We ran HSE06 + one-dimensional multiphonon theory on the B-Mg pair (BC–MgSi) in 4H-silicon carbide (cubic-like C and Si lattice sites, q = -1: m_tot = 0 μ_B, q = -2: m_tot = 1 μ_B, metastable geometry used for q = -1) (remark: other routes probably dominate; depends on where the coupling is taken; such values missed their lab check badly, and real capture can be far faster) and found that its direct non-radiative multiphonon capture cross-section for holes at 300 K, defect initially in charge state -2 is 4.8e-23 cm², its direct non-radiative multiphonon capture cross-section for holes at 150 K, defect initially in charge state -2 is 6.1e-23 cm², its direct non-radiative multiphonon capture cross-section for holes at 450 K, defect initially in charge state -2 is 7.7e-23 cm², its direct multiphonon hole capture coefficient at 300 K for the defect in charge state -2 is 4.4e-16 cm³/s and its apparent activation energy Eσ for hole capture at charge -2, from the cross-section near 300 K is 0.01 eV. When the reaction PHC(CH3)3* → PH* + H* + CH2C(CH3)2(g) (β-hydride elimination; the group's β H atom goes to a surface Ge atom that is two bonds from its site) at the two atoms of one dimer (Ge-PHC(CH3)3 and Ge-H) on otherwise adsorbate-free Si(001)-(2×1) capped by one monolayer of Ge (2.36 nm² supercell) is calculated with r²SCAN+rVV10, the zero-point correction to the activation barrier is -0.17 eV and the ΔE_ZPE of the reaction, with the products at infinite separation is -0.20 eV. We ran PBEsol on the band of the Mo-O stretch of OH bonded to Mo (one mode per cell) at the reacting site before the step O-MoCl3(OH)* + H2O → O-MoCl2(OH)2* + HCl (earlier: MoCl5 binds at O-H and loses Cl as HCl, then H2O replaces the grafted group's Cl with OH, releasing HCl) on α-cristobalite SiO₂(101) slab bearing 4.9 single silanols (≡Si-OH) per square nanometer of surface (1.6 nm² surface cell) (remark: such values missed their lab check in r2SCAN+rVV10; less sure, as it couples to atoms that were held) and found that its harm. freq. is 733 cm⁻¹. When Hg on Si's site in beta-Si3N4 in P63/m (charge -3, spin 1/2, about Cs symmetry, nucleus: Hg with 3 N at 2.21 to 2.42 Å, part of the defect and with the most spin) is calculated with HSE06 (remark: this charge is never the stable one; the isotropic part lacks core polarization), the Fermi contact hyperfine coupling of ¹⁹⁹Hg is 20152 MHz and the anisotropic ¹⁹⁹Hg hyperfine constant b (A∥ = a + 2b) is 131 MHz. We ran r²SCAN with a full core hole on an O atom (neighbours In at 2.12 Å (which has 6 O), In at 2.24 Å (6 O), In at 2.24 Å (6 O), Zn at 2.48 Å (5 O)) in amorphous In-Ga-Zn-O (In:Ga:Zn = 5:1:3) (pristine, quenched model 6, 1 eV broadening, energies calibrated against the measured ZnO peak) (remark: not checked against measurements; a learned potential made the glass) and found that its absolute height of the 1st of 4 peaks in the oxygen K-edge absorption spectrum is 1.16 Mb, its O K-edge XAS peak cross-section (peak 2 of 4) is 0.63 Mb, its O K-edge XAS peak height (absolute cross section, 3rd of 4 peaks) is 0.64 Mb and its cross section at the 4th of 4 maxima in the O K-edge XANES is 0.38 Mb. We ran LAK on r²SCAN geometries on an O atom (bonded to 1 Ga and 2 Zn at 1.81 to 1.96 Å) in a-Ga-Zn-O (cation ratio Ga:Zn = 1:2) (defect-free, melt-quenched sample 3) (remark: such values missed their lab check; a learned potential made the glass) and found that its ¹⁷O quadrupolar coupling constant C_Q is 4.00 MHz. When the recoil ejection of Hf from the surface of amorphous HfO₂ surface with 6.7 nm⁻² OH, modified by OH→Br replacement at 3.3 nm⁻² (θ = 0° kick along the outward normal to Hf, anchored by 5 Hf-O and 2 Hf-Br bonds, 3.55 Å below the highest atom, 1.19 nm² cell, 0 K) is calculated with r²SCAN molecular dynamics (remark: not checked against measurements; may be off, as the trajectory didn't conserve energy well; it probably has to squeeze past another atom; a learned potential made the glass), the threshold energy for recoil ejection of Hf in the form of HfBrO(OH) is 21.4 eV. We ran B3LYP-D4/C-PCM on TS4 of Si-Ge bond breaking in SiF₃-Ge(GeH₃)₃ (SiGe cluster model) by F⁻ anion in water (3 further explicit waters, etchant at 1 mol/L, associative path; at this point: H transfer) and found that its Si–Ge(leaving group) distance is 5.087 Å and its magnitude of the imaginary vibrational frequency is 393 cm⁻¹. We ran ωB97X-D3(BJ) on the gas-phase abstraction Rh(MeCp)(chd) + F → Rh(cyclo[CH2CHCHCHCHCH])(MeCp) + HF (chd: 1,3-cyclohexadiene) and found that its charge on Rh in the first product from Hirshfeld population analysis is 0.30 e, its F-H distance (new bond, second product) is 0.93 Å, its Mayer bond order of the new F-H bond in the second product is 0.97 and its q_Hirshfeld(F) in product 2 is -0.22 e. We ran HSE06 on r²SCAN+rVV10 geometries on Pca21-phase ZrO₂ with calcium on 3.12% of its cation sites, 1.56% of its O sites vacant to compensate and a further 3.12% vacant without compensation (no applied stress, one quasirandom Zr₃₁CaO₆₁ supercell, single-domain homogeneous reversal by way of the T phase (P4_2/nmc)) and found that its calculated energy band gap (at the transition state) is 2.05 eV. When bond cleavage in SiCl₂CH₃* to yield CH₃* and SiCl₂* on the Si-terminated HfSi(210) slab (bulk cell with b < c < a) is calculated with optB88-vdW//rev-vdW-DF2 (remark: not checked against measurements), the reaction energy with each species adsorbed separately is 0.94 eV. We ran HSE06 (partly with r²SCAN force constants) + T-matrix and Boltzmann transport on As-site Bi (BiAs) in zinc-blende indium arsenide (uncharged defects at 1E20/cm3, 300 K, relaxation-time approx.) (remark: the same calculation in r2SCAN missed its lab check) and found that its phonon frequency at 50% thermal conductivity accumulation is 0.93 THz and its phonon mean free path Λ corresponding to a normalized cumulative thermal conductivity of 50% is 310 nm. When the transition state of the gas-phase protolysis TiCpCl3 + HI → TiCl3I + CpH (on the singlet surface) is calculated with ωB97X-D3(BJ), the length of the breaking Ti–C bond is 2.39 Å, the order of the breaking titanium-carbon bond from Mayer analysis is 1.64, the length of the breaking H–I bond is 2.04 Å, the order of the breaking hydrogen-iodine bond from Mayer analysis is 0.36, the length of the developing titanium–iodine bond is 2.86 Å and the Mayer bond order of the forming Ti-I bond is 0.76. We ran rev-vdW-DF2//r²SCAN+rVV10 on the reaction Sn(dmae)* + F* + Hdmae(g) → Sn(dmae)2* + HF(g) (dmae = 2-dimethylaminoethoxide) at a top Sn atom (originally bonded to 5 O and 1 F) on fluorinated (110)-oriented rutile SnO₂ with a surface fluorine concentration of 9.3 atoms nm⁻² (1.29 nm² supercell) (remark: not checked against measurements; a ligand is more a radical than an anion; a state may be metastable; its electronic state is in doubt; sensitive to the slab's thickness) and found that its ligand-uptake reaction energy is 1.66 eV. We ran LAK on r²SCAN geometries on a Ga atom (bonded to 4 O; 3.94 Å from the defect) at an O vacancy holding one H (charge -1; as H on metal; the missing O was bonded to 2 In and 2 Zn; nearest metals In at 2.0 Å, Zn at 2.0 Å, In at 2.1 Å, Zn at 2.3 Å and Ga at 3.4 Å) in amorphous In-Ga-Zn-O (In:Ga:Zn = 2:1:2) (remark: such values missed their lab check; a learned potential made the glass; it may ionize in a larger cell; metals trap two of the electrons, and in HSE06 such forms are almost never as stable as charge +1) and found that its ⁷¹Ga quadrupole coupling constant (C_Q) is 13.1 MHz. We ran r2SCAN on a Zn atom (bonded to 4 O; 3.64 Å from the defect) at an O vacancy holding one H (charge -1; as H on metal; the missing O was bonded to 1 In and 3 Zn; nearest metals Zn at 1.7 Å, Zn at 1.9 Å, In at 2.1 Å, Zn at 2.6 Å and Zn at 2.9 Å) in a-In-Zn-O (cation ratio In:Zn = 1:5) (remark: not checked against measurements; a learned potential made the glass; it may ionize in a larger cell; metals trap two of the electrons, and in HSE06 such forms are almost never as stable as charge +1; without the cell's charged background, about 0.2 eV higher per unit of positive charge; with the core hole its sign may differ) and found that its initial-state Zn 1s core-level shift (CLS) from the mean Zn binding energy in the defect-free film is 0.07 eV and its initial-state chemical shift of the Zn 1s XPS binding energy from the same atom's defect-free value is -0.07 eV. We ran r2SCAN on a Ga atom (bonded to 5 O; 4.00 Å from the defect) at an O vacancy (charge 0; the missing O was bonded to 1 In and 2 Ga; nearest metals In at 1.8 Å, Ga at 1.8 Å, Ga at 2.7 Å, Ga at 3.0 Å and In at 3.6 Å) in a-In-Ga-O (cation ratio In:Ga = 2:1) (remark: not checked against measurements; a learned potential made the glass; the structure isn't a minimum in HSE06; it may ionize in a larger cell; with the core hole its sign may differ) and found that its initial-state Ga 1s core-level shift (CLS) from the mean Ga binding energy in the defect-free film is 0.01 eV and its initial-state chemical shift of the Ga 1s XPS binding energy from the same atom's defect-free value is -0.04 eV. We ran LAK with a full core hole on r²SCAN geometries on an O atom (neighbours Ga at 1.81 Å (which has 4 O), Zn at 1.98 Å (5 O), In at 2.09 Å (5 O); 2.96 Å from the defect) at an O vacancy (charge +2; the missing O was bonded to 3 In and 1 Ga; nearest metals Ga at 2.1 Å, In at 2.3 Å, In at 2.4 Å, In at 2.8 Å and Zn at 2.9 Å) in amorphous In-Ga-Zn-O (In:Ga:Zn = 3:2:1) (1 eV broadening applied, energy calibrant: measured ZnO peak) (remark: such values missed their lab check; a learned potential made the glass; includes a lasting rearrangement of the glass) and found that its photon energy at which the O K-edge absorption cross section first reaches 0.25 Mb is 531.78 eV, its O K-edge XAS centroid (528–548 eV) is 538.69 eV, its energy position of peak 1 of 3 in the O K-edge X-ray absorption near-edge structure is 534.7 eV, its position of the 2nd of 3 oxygen K-edge absorption peaks is 538.7 eV and its energy of the 3rd of 3 absorption maxima at the oxygen K edge is 545.9 eV. We ran r²SCAN+rVV10 on a shorted capacitor of polar (Pca21) Hf0.5Zr0.5O2 (001) between O-ended RuO2(100) electrodes (8 cation planes thick, ordered alloy, rutile RuO2 strained to fit the film, abrupt single-domain model, polarization counted from cubic fluorite, with 1/2 O added and 1/2 H added for each outermost cation at its top interface, polarized toward the top interface) (remark: not checked against measurements; sensitive to spin; sensitive to spin in the reference capacitor; the reference film became distorted at an interface) and found that its electron barrier shift ΔΦe at the upper interface (nonstoichiometric minus stoichiometric) is 1.73 eV. When polar orthorhombic (Pca21) HfO2 with La on 6.25% of the cation sites and compensating vacancies on 1.56% of the O sites (clamped to the polar phase's (001) plane at +2% biaxial strain, in its own lowest orientation, one quasi-random Hf30La2O63 cell) is calculated with HSE06 on r²SCAN+rVV10 geometries (remark: not checked against measurements), the calculated energy band gap (counting any defect levels) is 5.10 eV. When scission of surface-bound RhCl(PF₃)₂ into surface-bound RhCl(PF₃) and PF₃ on Rh(211) predosed with O to 7.9 atoms/nm² (supercell area of 1.78 nm²) is calculated with optB88-vdW//rev-vdW-DF2 (remark: the same calculation in rev-vdW-DF2 missed its lab check on clean surfaces' barriers; the surface itself rearranges; the layer rearranges into a higher form than its reference, and a lower one may exist; it may split as it lands; the barrier may be far too high, as the path may not begin at the reactant's lowest pose), the activation barrier relative to the adsorbed reactant is 0.44 eV. When an O atom (neighbours Ga at 1.83 Å (which has 4 O), Zn at 1.95 Å (4 O), Ga at 1.96 Å (3 O); 2.96 Å from the defect) at an O vacancy with one H 2.0 Å away (charge -1; as H on metal; the missing O was bonded to 1 In and 2 Ga; the metals nearest to the vacant site are Ga at 1.5 Å, In at 1.6 Å, Ga at 2.3 Å, Ga at 3.3 Å and Zn at 3.6 Å) in amorphous In-Ga-Zn-O (In:Ga:Zn = 1:4:1) is calculated with LAK ΔSCF on r²SCAN geometries (remark: not checked against measurements; a learned potential made the glass; metals trap two of the electrons, and in HSE06 such forms are almost never as stable as charge +1; without the cell's charged background, about 0.2 eV higher per unit of positive charge), the O 1s binding energy relative to the average for oxygen in the defect-free film is 0.27 eV. We ran r²SCAN+rVV10//rev-vdW-DF2 on CH₃O adsorbed on Ru(10-15) already carrying 8.9 CO adsorbates per square nanometre (supercell area of 1.35 nm²) (remark: the same calculation in rev-vdW-DF2 missed its lab check on clean surfaces; the layer rearranges into a higher form than its reference, and a lower one may exist; the search may have missed a lower arrangement of the layer) and found that its formation energy w.r.t. CH₄(g) + H₂O(g) + H₂(g) is 0.14 eV and its change in adsorption energy relative to the clean surface (positive = weaker binding) is 0.19 eV. We ran ωB97M-V/SMD//B3LYP-D4 with no outer waters on [In(C₃H₇NO₂)(OH)(H₂O)₄]²⁺ in aqueous solution (octahedral, singlet, ligand bound by 1 carboxyl O, protonated at amine N; ligand, in any protonation state: L-alaninate) and found that its WBI of the In–O bond to the ligand's carboxyl group is 0.38, its WBI(In–OH) is 0.61, its minimum In–water Wiberg bond order is 0.27 and its highest Wiberg bond index (WBI) between In and a coordinated water molecule is 0.30. We ran r²SCAN+rVV10 on r²SCAN geometries on an Ti atom dissolved interstitially in amorphous AlN (εF = Eg/2, referenced to the VBM) (remark: not checked against measurements; a learned potential made the glass; an electronic state is unsure) and found that its most stable charge state is 1 e. When gaseous ClF4 (name: chlorine tetrafluoride) is calculated with binary-encounter-Bethe (BEB) theory on G0W0 levels//ωB97X-D3(BJ) (remark: not checked against measurements), the total EI cross section (15 eV) is 0.0762 Å², the total EI cross section (20 eV) is 1.04 Å², the total EI cross section (30 eV) is 3.42 Å², the total EI cross section (50 eV) is 6.14 Å², the total EI cross section (70 eV) is 7.33 Å² and the total EI cross section (100 eV) is 7.89 Å². We ran RPBE//rev-vdW-DF2 on the reaction Ni(EtCp)2* → Ni(cyclo[C(CHCH3)CHCHCHCH])(EtCp)* + H* on Al/Ni-terminated NiAl(110) precovered with 4.9 C2H5 per nm² (supercell area of 1.64 nm²) (remark: the reactant is unbound in this method, so this means little) and found that its activation barrier relative to the adsorbed reactant is 1.28 eV. We ran HSE06 on Mg substituting for Al near the a-Al₂O₃/a-InGa₃Zn₂O₈ interface (5-coordinated site (all O) in amorphous InGa₃Zn₂O₈, 0.0 Å away from interface 1) (remark: one site in one model; the glass itself may hold the carrier; involves a charge at which the stack's own anions bond to each other; this method missed its lab check) and found that its thermodynamic charge-state transition energy (+1/-1) measured from the valence band top of amorphous InGa₃Zn₂O₈ is 0.94 eV, its (+1/-1) charge transition level below the CBM of amorphous InGa₃Zn₂O₈ is 1.92 eV, its thermodynamic charge-state transition energy (+1/-1) measured from the valence band top of amorphous Al₂O₃ is 0.68 eV and its (+1/-1) charge transition level below the CBM of amorphous Al₂O₃ is 4.76 eV. We ran r²SCAN+rVV10 on Au_2 cluster on monolayer MoTe₂ (lowest in energy among the flat-lying isomers) and found that its shortest Au-Au bond length in the cluster is 2.57 Å, its distance to the nearest surface Te atom is 2.75 Å, its sum of the Bader charges of the cluster atoms is -0.32 e, its ms of the cluster (Hirshfeld, net) is 0.0 μB and its cluster adhesion energy referenced to the unrelaxed gas-phase cluster in its supported shape (positive means bound) is 1.59 eV. We ran RPBE on r²SCAN geometries on Cr on Hf's site in HfC in Fm-3m (remark: not checked against measurements) and found that its solution energy of Cr relative to bulk Cr and bulk Hf is 3.28 eV. When Mn diffusion along the Σ13 (431)[-111] symmetric tilt grain boundary in fcc Cu is calculated with r2SCAN (remark: this method missed its lab check), the activation energy for migration of the Mn–vacancy pair on Cu sites along [-111] is 1.39 eV and the activation energy for migration of the Mn–vacancy pair on Cu sites along [2-57] is 1.49 eV. We ran HSE06 on Li on Mg's site next to N on O's site in MgO in Fm-3m (charge 0, spin 1, about C2v symmetry, nucleus: O with 6 Mg at 2.09 to 2.14 Å, 2.92 Å from the atom with the most spin, mean of 2 alike) and found that its Fermi contact hyperfine coupling a_iso of ¹⁷O is -4.19 MHz, its axial component of the ¹⁷O hyperfine tensor, (A∥ − A_iso)/2 is -4.49 MHz, its electric quadrupole interaction constant eQV_zz/h of O-17 is -1.02 MHz, its EFG asymmetry parameter η is 0.54, its site spin magnetisation (Voronoi-cell integration) is 0.048 electrons and its s-projected spin magnetization within the atom's PAW sphere is 0.001 electrons.